Computed values

1. Si5Sn (P3m1): optPBE-vdW elastic stiffness constant C33 161.0 GPa, elastic stiffness constant C44 45.06 GPa, Hill-averaged Poisson ratio 0.218, Vickers hardness HV from an empirical formula 7.569 GPa, aggregate compressional wave velocity VP 6.671 km s⁻¹, speed of sound (shear waves, polycrystal) 4.005 km s⁻¹